HfSiO4 (space group I41/amd), vacancy of O next to a vacancy of Si, charge -1, spin 1/2, about C1 symmetry by hybrid DFT (HSE06) (remark: this charge is never the stable one) -> total spin population on the Hf atoms -0.01 electrons, total spin population on the O atoms 1.00 electrons, total spin population on the Si atoms 0.01 electrons
Ga2Cd2Sr (space group I4/mmm) by DFT (r2SCAN) -> lattice parameter a 4.532 Å, unit-cell parameter c 11.387 Å
GaN, Ru substitutional on Ga (RuGa), net spin 1 μB at charge +2 and 0 μB at charge +1 by hybrid DFT (HSE06) (remark: such energies were too low in their lab check) -> vertical emission energy for radiative capture of an electron by the defect in charge state +2 2.26 eV, E_abs for electron photoemission to the conduction band from q = +1 (vertical) 3.21 eV, vertical optical ionization energy, hole to the valence band, initial charge state +2 0.96 eV
clean Ru(0001) surface, reaction Hf(NEtMe)4 → Hf(NEtMe)3* + NEtMe* (Hf(NEtMe)4 = tetrakis(ethylmethylamido)hafnium) at a full inhibitor layer of ethanol (bound by EtOH → C2H5O* + ½ H2; 5.7 per nm²), less one molecule per cell,, 1.57 nm² cell, gas at 10 Pa by transition-state theory on optB88-vdW//r2SCAN+rVV10 (remark: not checked against measurements; from a constrained structure, not a true saddle; the inhibitors move aside, over an unknown barrier; with estimated vibrations) -> log10 k_fwd (k_fwd in s⁻¹, adsorbed reactant) at 250 °C 0.7
Ni2Si (space group Pnma), random distribution of Ni on the Si sublattice, 3.1 per 100 lattice sites, or 9% of the Si sites, atoms at rest, averaged over directions by PBEsol + Kubo-Greenwood (remark: not checked against measurements) -> residual electrical resistivity 61.5 μΩ-cm, ratio of residual resistivity ρ0 to defect content 20 μΩ cm per % of sites
polar Pca2_1 Hf0.5Zr0.5O2(001) slab between the (110) faces of two tungsten electrodes shorted together, 8 cation planes thick, ordered alloy, bcc W strained to fit the film, abrupt single-domain model, polarization counted from cubic fluorite, with 1/2 O removed for each outermost cation at its top interface, at the bottom electrode by RPBE on r2SCAN+rVV10 geometries (remark: the same calculation in r2SCAN+rVV10 missed its lab check; includes any change in the interface's bonding) -> ΔΦB for electrons (P away from electrode − P toward electrode) -0.36 eV
SO2 on H-terminated Si0.5Ge0.5(100)-(2×1), with one H per dimer atom, coverage 0.82 per nm², intact by rev-vdW-DF2//r2SCAN+rVV10 (remark: not checked against measurements; one random arrangement of the alloy) -> adsorption energy, negative when adsorption is favourable -0.23 eV
baddeleyite (ZrO2), Si-H pair (Si_Zr–H_i), charge +1, atom: O with 1 H at 0.99 Å, 3 Zr at 2.19 to 2.32 Å and 1 O at 2.68 Å, 1.0 Å from the defect by HSE06 ΔSCF on r2SCAN geometries (remark: such values missed their lab check) -> O 1s BE shift referenced to the same crystallographic site in the pristine host 1.43 eV, O 1s XPS chemical shift vs. the mean of all oxygen sites in the defect-free crystal 1.68 eV
β-Si3N4, Sb substitutional on N (SbN), charge -2, on the N site with 3 Si at 1.73 to 1.74 Å, atom: Si with 2 N at 1.74 to 1.80 Å, 1 Sb at 2.37 Å and 1 Si at 2.43 Å, 1.6 Å from the defect by PBEsol ΔSCF on r2SCAN geometries (remark: such values missed their lab check; the frozen core may make Si's shifts 10 to 20% too large) -> binding-energy shift of the Si 2p photoemission peak from its position in the defect-free material -3.29 eV
rutile TiO2 with 4 Ti replaced by Sc and 4 by Ta in a supercell of 8 formula units, lowest arrangement found, stress-free, space group P-421m, the ideal rutile cell's axes a ≤ b by PBEsol on r2SCAN+rVV10 geometries (remark: not checked against measurements) -> site-averaged aa component of the Sc Born effective charge tensor 4.04 e, mean Born effective charge Z*bb of Sc 4.04 e, average dynamical effective charge of scandium in the c direction 5.12 e, site-averaged aa component of the Ta Born effective charge tensor 7.14 e, mean Born effective charge Z*bb of Ta 7.14 e, average dynamical effective charge of tantalum in the c direction 7.26 e
H⁻ production by DEA to gas-phase MoH2F2 with MoHF2 as the neutral fragment by ωB97M-V//ωB97X-D3(BJ) (remark: not checked against measurements; a ground state's spin is unsure) -> 0 K thermochemical limit for the reaction 1.82 eV
ZnGaInO4 (space group P2/m), Co substitutional on Ga (CoGa), with its cations ordered, net spin 3 μB at charge +1 and 4 μB at charge 0 by DD-r2SCAN (remark: the spin is unsure) -> mass-weighted lattice relaxation ΔQ between the +1 and 0 charge states 1.86 amu^½ Å, maximum atomic displacement between charge states +1 and 0 0.17 Å
MoF6_ads + SiH3_ads → MoF5_ads + SiH3F_ads over Mo(110) by harmonic transition-state theory on optB88-vdW//rev-vdW-DF2 (remark: the same calculation in rev-vdW-DF2 missed its lab check on barriers; only an estimate, as no saddle converged) -> lg(k_rev/s⁻¹) at 300 °C, site-normalised, unit coverages -13.7
AlN(0001), with NH2 on three in four of the top Al atoms and NH3 on the rest, carrying the product of N-H* + Mo(NtBu)2(NMe2)2 → N-Mo(NtBu)2(NMe2)* + HNMe2, H2 adsorbed, 1.00 nm² cell by rev-vdW-DF2//r2SCAN+rVV10 (remark: not checked against measurements; the polar slab has an unscreened field; the precursor's own reaction is doubtful) -> non-dissociative adsorption energy (negative if bound) -0.09 eV
non-crystalline SiO2 with 4.1 surface OH groups per square nanometer, reaction O-H* + Hf(NMe2)4 → O-Hf(NMe2)3* + HNMe2 (Hf(NMe2)4 = tetrakis(dimethylamido)hafnium) at a full inhibitor layer of trimethoxy(propyl)silane (bound by Si(nPr)(OMe)3 + H* → SiC5H13O2* + CH4O; 2.8 per nm²), less one molecule per cell,, 1.45 nm² cell, gas at 10 Pa by transition-state theory on rev-vdW-DF2//r2SCAN+rVV10 (remark: not checked against measurements; one patch of a glass that a learned potential made; the slab has a lower form; with estimated vibrations) -> log10 of the net rate per site in s⁻¹ at 150 °C, ignoring competing reactions 3.3, log10 of the net rate per site in s⁻¹ at 250 °C, ignoring competing reactions 1.8, log10 of the net rate per site in s⁻¹ at 350 °C, ignoring competing reactions 0.9
clean Co(0001) surface, surface Co atom (bonded to H and 9 Co, and to S of the adsorbate; 0.1 Å above the adsorbate-free surface's top heavy atom) beside reacted BuSH (split into C4H9S (on Co) and H (on Co)), coverage 1.19 per nm² by PBEsol ΔSCF on r2SCAN+rVV10 geometries (remark: its lab check passed, but had no case like this; its calibration, in a metal, may not carry over; other products may be lower; about the mean of a spin-split line) -> Co 2p3/2 BE (vs. EF, one-point calibration to experiment) 778.22 eV
vacuum-separated HfO2 (011) slab containing 8 cation planes and constructed from the non-centrosymmetric orthorhombic structure (space group Pca2_1), polar axis c, with 1 × (O added as a peroxide) on each face per 37 Å² cell by one-shot HSE06 on r2SCAN+rVV10 orbitals and geometries (remark: this method missed its lab check; it may have no barrier to the lower form; only metastable; the k-mesh can miss a band edge) -> ionisation potential from the bulk valence band maximum at the positively polarised face 6.74 eV, depth of the bulk valence band maximum below the vacuum level of the negative polar face 7.93 eV
bare W(110) versus amorphous HfO2 with 6.7 OH per nm², initial uptake of tetrakis(dimethylamido)hafnium after the inhibitor 3-hexyne (100 Pa; a layer with a one-molecule gap in each cell wherever it stays), precursor at 10 Pa by transition-state theory on optB88-vdW//r2SCAN+rVV10 (no better than guessing on published processes) (remark: r2SCAN+rVV10 missed its lab check on sticking probabilities; first steps on ideal surfaces, not a film's selectivity; one patch of a glass that a learned potential made; this approach missed its lab check on selectivity; uptake on W(110) is rough) -> log10 of the ratio of the uptake rate on W(110) to that on HfO2 at 150 °C -7.8, log10 of the ratio of the uptake rate on W(110) to that on HfO2 at 250 °C -8.4, log10 of the ratio of the uptake rate on W(110) to that on HfO2 at 350 °C -8.7
anatase TiO2, Mg substitutional on Ti (MgTi), in its lowest form at each charge by DD-r2SCAN (remark: not checked against measurements) -> lowest of the three principal elastic dipole components, charge -2, Fermi level pinned to the VBM (positive = lattice dilation) 1.1 eV, intermediate principal value of the force dipole tensor (elastic dipole, positive for dilation of the crystal) in the -2 charge state, EF at the valence band top 8.6 eV, most positive principal value of the elastic dipole tensor for charge state -2, Fermi level pinned at the VBM (positive for an expansive defect) 8.6 eV
wurtzite GaN with Gd on 8.33% of the cation sites, (0001) film at +3% biaxial strain, one quasi-random Ga44Gd4N48 cell, uniform polarization reversal through the layered hexagonal structure by DFT-PBEsol (remark: the same calculation in r2SCAN+rVV10 missed its lab check; real films switch at far lower fields) -> intrinsic coercive field for forward switching, from the steepest slope of the energy path 29.4 MV/cm, intrinsic coercive field from the maximum slope of the switching path, backward 29.4 MV/cm
vapor-phase SnH2(OH2) splitting into neutral SnH2 and H2O fragments by CCSD(T)//ωB97X-D3(BJ) (remark: not checked against measurements) -> ΔE_diss(0 K) 0.45 eV
Ti at the Mo/TaN coincidence phase boundary, (110) plane of Mo against the Ta-terminated (0001) plane of WC-type TaN, one solute atom per 1.05 nm², matched at 15:14 surface cells, rotated by 0.4°, TaN strained by 1.4% and -0.7% by DFT-PBEsol (remark: the same calculation in r2SCAN missed its lab check; an idealized interface, with no sites tried inside the TaN) -> solute-induced change in the work of separation per solute atom in the Rice-Wang model, solute on the TaN side after fracture (negative = embrittling) 0.96 eV
OH⁻-mediated Si–O bond breaking with N(CH3)4⁺ participation in the SiO2 model compound Si(OSiH3)F2-OSiH3 in water, 3 further explicit waters, etchant at 1 mol/L, its parts already together, an alternative to the lowest path found, associative path by PBE0-D3(BJ)/SMD//B3LYP-D4 (remark: this method missed its lab check) -> Gibbs free energy of activation ΔG‡ at 25 °C for the greatest climb from the reactants or any previously reached minimum 58.1 kJ/mol
PtS2 on HfS2 (antiparallel heterobilayer, AbC BaC stacking), sites lettered from the bottom, anions in capitals, strained to a common lattice by HSE06-D3(BJ) on r2SCAN+rVV10 geometries (remark: not checked against measurements) -> electrostatic potential step Δφ across the slab (vacuum above minus below) -142.0 mV